With r²SCAN+rVV10 with HSE06 band edges, we obtain for an O-for-As substitution (O_As) in Ba3Si2As4 in C2/c, monoclinic (at (0.24, 0.43, 0.25), Wyckoff 8f, defect E_form minimized over allowed chemical potentials) a defect formation energy with EF halfway between the VBM and CBM of 1.42 eV.

With r²SCAN+rVV10 with HSE06 band edges, we obtain for a F monovacancy (V_F) in SbSeF in P3m1, trigonal (Δμ at the growth limit of lowest defect ΔHf) (remark: The perfect crystal gains by a distortion that a defect or a carrier set off in another calculation, so it is probably unstable at 0 K, and these numbers are for the undistorted form) a defect formation energy with EF halfway between the VBM and CBM of -0.51 eV.

Calculations on an In-on-S antisite defect (In_S) in chalcopyrite AgInS2 (Δμ at the growth limit of lowest defect ΔHf) with r²SCAN with HSE06 band edges (remark: further charges may be stable) yield a defect formation energy with EF halfway between the VBM and CBM of 2.59 eV.

Calculations on an Al-for-Zn substitution (Al_Zn) in ordered Mg0.5Zn0.5S in Pmc21, orthorhombic (Δμ at the growth limit of lowest defect ΔHf) with r²SCAN with HSE06 band edges yield a defect formation energy with EF halfway between the VBM and CBM of -0.49 eV.